| compound | space group | case | theory | remark | result |
|---|---|---|---|---|---|
| cubic Y2O3 | Ia-3 | Ni on Y's site, on the Y site with 6 O neighbours at a mean 2.28 Å, net spin 1 μB at charge 0 and 2 μB at charge -1 | r²SCAN | such energies were too low in their lab check | photon energy of vertical emission on electron capture at charge 0, if radiative 2.23 eV; vertical electron photoionization energy of the defect in charge state -1 4.51 eV |
| beta-Ga2O3 | C2/m | Mo on Ga's site, on the Ga site with 6 O neighbours at a mean 2.00 Å, net spin 1 μB at charge +2 and 2 μB at charge +1 | DD-r2SCAN | the host also self-traps holes; such values missed their lab check | vertical photoluminescence energy for hole capture at charge +1 1.46 eV; vertical absorption energy for exciting a valence band electron to the defect at charge +2 3.61 eV |
| ordered Hf0.5Zr0.5O2 | Pc | tantalum–hydrogen defect pair (Ta_Hf–H_i), total spin moment of 0 μB in the -2 charge state and 1 μB in the -3 charge state | r²SCAN | the host also self-traps holes; such energies were too low in their lab check | vertical photoluminescence energy for hole capture at charge -3 3.64 eV |
| α-Al2O3 | - | molybdenum-on-aluminum substitution, total spin moment of 2 μB in the +1 charge state and 3 μB in the 0 charge state | r²SCAN | such energies were too low in their lab check | photon energy of vertical emission on electron capture at charge +1, if radiative 3.34 eV; vertical electron photoionization energy of the defect in charge state 0 5.46 eV; vertical photoluminescence energy for hole capture at charge 0 1.69 eV; vertical absorption energy for exciting a valence band electron to the defect at charge +1 3.81 eV |
| tetragonal SrTiO3 | I4/mcm | rhenium-on-titanium substitution, total spin moment of 2 μB in the +1 charge state and 3 μB in the 0 charge state | DD-r2SCAN | depends on the cell's size; may include a distortion of the host itself; such values missed their lab check | photon energy of vertical emission on electron capture at charge +1, if radiative 0.26 eV; vertical electron photoionization energy of the defect in charge state 0 2.07 eV; vertical photoluminescence energy for hole capture at charge 0 1.68 eV; vertical absorption energy for exciting a valence band electron to the defect at charge +1 3.49 eV |
| zinc-blende ZnS | F-43m | sulfur monovacancy, total spin moment of 0 μB in the +2 charge state and 1 μB in the +1 charge state | HSE06 | one charge is never the lowest (negative U); such energies were too low in their lab check | photon energy of vertical emission on electron capture at charge +2, if radiative 0.40 eV; vertical electron photoionization energy of the defect in charge state +1 2.44 eV; vertical photoluminescence energy for hole capture at charge +1 0.93 eV; vertical absorption energy for exciting a valence band electron to the defect at charge +2 2.98 eV |
| zinc-blende SiC | - | iridium-on-silicon substitution, total spin moment of 0 μB in the +1 charge state and 1 μB in the 0 charge state | HSE06 | such energies were too low in their lab check | photon energy of vertical emission on electron capture at charge +1, if radiative 0.09 eV; vertical electron photoionization energy of the defect in charge state 0 0.68 eV; vertical photoluminescence energy for hole capture at charge 0 1.55 eV; vertical absorption energy for exciting a valence band electron to the defect at charge +1 2.14 eV |
| monoclinic ZrO2 | P2_1/c | magnesium-on-zirconium substitution, total spin moment of 1 μB in the +1 charge state and 0 μB in the 0 charge state | DD-r2SCAN | the same atoms are lower as another defect; such values missed their lab check | photon energy of vertical emission on electron capture at charge +1, if radiative 3.31 eV |
| monoclinic HfO2 | P21/c | Sc on Hf's site next to interstitial Cu, net spin 0 μB at charge +2 and 1 μB at charge +1 | HSE06 | such energies were too low in their lab check | photon energy of vertical emission on electron capture at charge +2, if radiative 3.71 eV |
| InGaZnO4 | P2/m | magnesium–vacancy defect pair (Mg_Zn–V_In), cation-ordered structure, In site coordinated by 6 O, average distance 2.19 Å, total magnetic moment 1 μB for q = 0 and 2 μB for q = -1, metastable configuration for q = 0 | DD-r2SCAN | the same atoms are lower as another defect; may be a broken-symmetry spin state; the pair isn't bound at some charges; such values missed their lab check | photon energy of vertical emission on electron capture at charge 0, if radiative 2.31 eV; vertical absorption energy for exciting a valence band electron to the defect at charge 0 1.77 eV |
| zinc-blende GaSb | F-43m | Sb on Ga's site, net spin 0 μB at charge +2 and 1 μB at charge +1 | HSE06 | such energies were too low in their lab check | photon energy of vertical emission on electron capture at charge +2, if radiative 0.31 eV; vertical electron photoionization energy of the defect in charge state +1 0.49 eV; vertical photoluminescence energy for hole capture at charge +1 0.28 eV; vertical absorption energy for exciting a valence band electron to the defect at charge +2 0.45 eV |
| beta-Si3N4 | - | carbon–titanium defect pair (C_Si–Ti_Si), N↑ − N↓ equivalent to 0 μB at q = 0 and 1 μB at q = -1, higher-lying local minimum at q = 0 | r²SCAN | such energies were too low in their lab check | photon energy of vertical emission on electron capture at charge 0, if radiative 1.70 eV; vertical electron photoionization energy of the defect in charge state -1 2.90 eV; vertical photoluminescence energy for hole capture at charge -1 2.09 eV; vertical absorption energy for exciting a valence band electron to the defect at charge 0 3.29 eV |